{"formula": "trigonal NbMo2Se2Te4", "sg": "P3m1, #156", "xc": "r2SCAN+SOC", "density of states within about 0.4 eV of the Fermi level [states/eV per atom]": 0.480}